Calculated properties

crystal	symmetry	case	functional	work function [eV]
Ca$_2$RhPtZn(110) slab	Imm2, #44	Ca-terminated, with RhPt beneath	r²SCAN	2.47
Sb$_{17}$S$_{27}$(010) slab	P1, #1	Sb$_3$S$_3$-terminated, with 4 S beneath	r2SCAN+rVV10	5.43
Nb$_6$SbTe(111) slab	Pm$\bar{3}$, #200	terminated by 3 Nb, with Te beneath	r²SCAN	3.54
Zr3GaC	Cmcm	(010) surface, ending in 2 Zr over Zr	r²SCAN	3.60
CuSnIrS$_4$(100) slab	Imma, #74	Sn-terminated, with S beneath	r²SCAN	4.64
Heusler TmAu2In	Fm-3m	(111) surface, ending in In over Au	r²SCAN	4.40
Pt3Sb	I4/mmm	(101) surface, ending in Pt over Sb	r²SCAN	4.75
Hf$_3$Zn$_3$N(100) slab	Fd$\bar{3}$m, #227	Hf-terminated, with 2 Zn beneath	r²SCAN	3.90
Pd5GaAs	P4/mmm	(100) surface, ending in half a plane of Pd2Ga over Pd3As	r²SCAN	4.57
SmCu₄Ag intermetallic	F4̄3m, cubic	(100) surface, terminated by a half layer of Ag over 2 Cu	r²SCAN	4.22
CrTi3S6	R-3	(0001) surface, ending in half a plane of Cr over 3 S	r²SCAN	3.98
C15 Laves phase BaPt$_2$(100) slab	-	terminated by 2 Pt, with Ba beneath	r²SCAN	3.77